Compound & System & Theory & Remark & Activation barrier (from the adsorbed state) [eV] & Transition-state energy (relative to the separated reactants) [eV] & Reverse barrier (from the adsorbed products) [eV] & Overall barrier (largest rise from any state to a later one, desorption included) [eV] \\
\hline
TiN(111), with a full layer of NH in the places of the next N & reaction N-H* + MoO2Cl2 → N-MoO2Cl* + HCl (first ligand exchange), 0.93 nm² slab cell & r2SCAN+rVV10 & this method missed its lab check on barriers; a lower path may exist; other bonds change too; the path was followed in a higher electronic state & 1.14 & -0.01 & 1.24 & 1.14 \\